With PBEsol, we obtain for the PtCu3(010) surface [C2/m, monoclinic] (8.1 Å film) a mean nearest-neighbor separation of 2.499 Å, a vertical distance between the film's topmost and bottommost nuclei of 6.657 Å and a shortest interatomic contact of 2.469 Å.
Calculations on a Zn atom occupying a Ni lattice site (4-fold site) in LaNi2As2 [Cmme, orthorhombic] (1 in 12) with PBEsol yield a substitutional energy of 0.60 eV.
Calculations on a neutral vacant C site (next to 3 Al and 3 Hf) in Al4Hf2C5 [R-3m, rhombohedral] (33-atom cell) with PBE yield a density of electronic states g(E) within roughly 0.4 eV on either side of the Fermi level of 0.136 states/eV per atom.
Calculations on Fe2CoNi [P4/mmm, tetragonal] with LDA yield a magnetization M of 1.16 μB per atom.
Calculations on neutral interstitial Pd in Cu3Au-type PdAu3 (32-atom cell) with RPBE yield a density of electronic states g(E) within roughly 0.4 eV on either side of the Fermi level of 0.376 states/eV per atom.
Calculations on RbO3Cl [R3m, rhombohedral] with HSE06@PBE yield a theoretical bandgap of 6.99 eV.
Calculations on PbAl2SnO6 [R3, rhombohedral] with HSE06@PBE yield a theoretical widest gap in the density of states around EF of 2.421 eV and a theoretical electronic gap between occupied and empty levels of 2.421 eV.
Calculations on a neutral vacant O site in a sheet of iridium(IV) oxide (IrO2) (36-atom cell, O-rich) with PBEsol yield a formation enthalpy of 2.47 eV.
With LDA, we obtain for CuPt-ordered Ga2PAs [R3m] (remark: doubtful: it includes the strain energy of another functional's geometry) a ΔEf of -0.34 eV per atom.
Calculations on Hf2GeSiO8 [Pm, monoclinic] with PBEsol yield a V/N of 10.5 Å³/atom.
Calculations on a (110) slab of titanium(II) hydride (TiH2) (about 8 Å thick, with Lu for the outermost Ti) with WC yield an E_vac − EF of 1.35 eV.
With TPSS, we obtain for WHf2VO8 [C222, orthorhombic] (remark: doubtful: it includes the strain energy of another functional's geometry) a ΔEf of -2.77 eV per atom.
With HSEsol, we obtain for the La2FeAlO6(11-20) surface [R-3, rhombohedral] (11.1 Å film) (remark: not the ground state) a theoretical bandgap of 3.29 eV.
Calculations on HfTi3N4 [C2/m] with PBEsol yield a ΔEf of -1.89 eV per atom.
With PBE, we obtain for neutral interstitial vanadium in body-centered cubic vanadium metal (32-atom cell) a density of electronic states g(E) within roughly 0.4 eV on either side of the Fermi level of 1.327 states/eV per atom.
Calculations on the B2 MgLa(110) surface (8.4 Å film) with MACE-MPA-0 (machine-learned potential) yield a surface energy σ of 0.68 J/m^2.
With PBE, we obtain for a Cl atom occupying an O lattice site (site 2 of 2) in a sheet of molybdenum dioxydibromide (MoO2Br2) (25% Cl) a thickness between the outermost atoms of 4.879 Å, a mean nearest-neighbor distance dNN of the dopant site of 2.299 Å and a per-atom area change ΔA/A0 of 32.30 %.
In the lab, ZrN (B1, Fm-3m) shows a formation enthalpy of -365.5 kJ/mol. With PBEsol, we obtain for zirconium(III) nitride (ZrN) [P63/mmc, hexagonal] a ΔEf of -1.60 eV per atom.
Calculations on the (100) surface of Si3CGe2 [I-4m2] (5.4 Å film) with rev-vdW-DF2 yield a density of electronic states g(E) within roughly 0.2 eV on either side of the Fermi level of 0.427 states/eV per atom.
With PBE, we obtain for the B2 rhodium aluminide(110) surface [Pm-3m, cubic] (4.2 Å film) a surface energy σ of 1.91 J/m^2.
Calculations on an ultrathin sheet of berndtite (stannic sulfide) [P-3m1, trigonal] (4 layers) with PBE+D3(BJ) (remark: doubtful: differences from other cells or methods may come from unequal k-meshes, smearings or other settings) yield a hole effective mass mh* harmonically averaged over directions of 1.905 m_e.
With PBE, we obtain for molybdenum mononitride (MoN) [P63/mmc, hexagonal] (under -1% of biaxial strain in the (0001) plane) a length of lattice vector a of 2.827 Å and a length of lattice vector c of 11.48 Å.
Calculations on the (001) surface of MgAg2 [Immm] (17.7 Å film) with PBE+SOC yield a theoretical bandgap of 0.00 eV.
Calculations on a neutral Si-on-P antisite (site 3 of 3) in a sheet of SiP (36-atom cell) with SCAN yield a total magnetic moment per cell of 1 μB and a maximum site-projected spin moment of 0.226 μB.
With r2SCAN+SOC, we obtain for a neutral Ti antisite on the Hf site in HfTi4N5 [R-3m, rhombohedral] (40-atom cell, from the pure elements) (remark: doubtful: it includes the strain energy of another functional's geometry) a formation enthalpy of -0.34 eV.
With PET-OMat-S (machine-learned potential), we obtain for a neutral N vacancy in GaAlNAs [P3m1] (36-atom cell, from the pure elements) a formation enthalpy of 1.50 eV.
With PBE, we obtain for the Cu3Au-type Ni3In(111) surface (8.6 Å film) a surface energy σ of 1.25 J/m^2.
Calculations on AgTaS3 [Pnma, orthorhombic] with HSE06@PBE yield a theoretical bandgap of 1.39 eV.
With LDA, we obtain for Th2SiGeO8 [I-4m2, tetragonal] a ΔEf of -3.45 eV per atom.
Calculations on the Ge5Si(010) surface [Imm2, orthorhombic] (18.2 Å film, hydrogen-capped) with WC yield a VBM depth below vacuum of 4.25 eV.
With LDA, we obtain for the HfTiGe2(010) surface [Amm2, orthorhombic] (7.6 Å film) (remark: doubtful: it includes the strain energy of another functional's geometry) a surface energy σ of 2.00 J/m^2.
With PBE+D3(BJ), we obtain for a sheet of Hf3Se5Te [Cm] (1 layer) an energy of cleavage of 0.42 J/m^2.